Simulation summary

| compound | symmetry | case | functional | result |
|---|---|---|---|---|
| Zn₄Cr₃Sb(P₂O₇)₄ | P1, #1 | - | r²SCAN+U | formation energy -2.2 eV atom⁻¹ |
| Si₅₃C | F4̄3m, #216 | - | HSE06 | magnetic moment per atom 0.0 μB per atom |
| AcIr2Zn4 | P42/mnm | - | r2SCAN | B_0 116 GPa |
| YZrFe₄ | F4̄3m, #216 | (110)-oriented surface, slab: large | r2SCAN | meta-GGA (r2SCAN) adsorption energy for *C 0.83 eV; meta-GGA (r2SCAN) adsorption energy for *O -2.90 eV; E_ads(C) − E_ads(O) (r2SCAN) 3.733 eV |
| Zn₂Ni₃SnO₈ | C2/m, #12 | - | r2SCAN | formation energy -1.4 eV atom⁻¹ |
| In8MoAs7S32 | I-4 | - | r²SCAN+rVV10 | shear modulus G 12 GPa; modulus of elasticity in tension 30 GPa |
| Zn2Si2SbAs3 | C2 | (30-1) surface | r2SCAN | E_surf 0.7 J m-2 |
| distorted infinite-layer CaFeO₂ | - | - | r²SCAN+U | calculated smallest direct gap 2.38 eV |